At the transition-state theory on PBEsol with r2SCAN+rVV10's prefactor level, a single Au adatom on Cu(110) under 3% of biaxial tension (remark: not checked against measurements) shows a rate per path of hopping in the second easiest direction (25 °C) of 6.9e-09 s⁻¹, a rate per path of hopping in the second easiest direction (100 °C) of 8.9e-05 s⁻¹, a rate per path of hopping in the second easiest direction (250 °C) of 4.3 s⁻¹ and a rate per path of hopping in the second easiest direction (400 °C) of 1700 s⁻¹.
According to RPBE//r2SCAN+rVV10, the reaction N-AlEt2* + NH3 + NH3 → N-AlEt(NH2)* + C2H6 + NH3 (co-reactant's ligand exchange; following N-H* + AlEt3 → N-AlEt2* + C2H6; the grafted Al is bonded to one N and two NH2 of the surface) on β-Si3N4(0001) with 6.0 NH2 and 6.0 NH per nm² (1.50 nm² cell) (remark: r2SCAN+rVV10 missed its lab check on barriers) has a transition-state energy (relative to the separated reactants) of 0.30 eV and a reverse barrier (from the adsorbed products) of 1.48 eV.
At the LDA level, polar orthorhombic (Pca21) ZrO2 with Zn on 6.25% of the cation sites and W on 6.25% of the cation sites (stress-free, one quasi-random Zr28Zn2W2O64 cell, lowest unconstrained path found for polarization reversal in 32 formula units) (remark: not checked against measurements) shows a switching barrier of 15.7 meV per formula unit.
At the rev-vdW-DF2//r2SCAN+rVV10 level, the reaction O-H* + (O)2SiHCl* → (O)3SiH* + HCl (later ligand exchange; following O-H* + SiHCl3 → O-SiHCl2* + HCl and then O-H* + O-SiHCl2* → (O)2SiHCl* + HCl; the grafted Si is bonded to two O of the surface) on hydroxylated α-Al$_{2}$O$_{3}$(0001) with 15.3 bridging OH/nm² (lateral cell area of 1.37 nm²) (remark: not checked against measurements) shows a reaction energy (to the separated products) of 0.81 eV.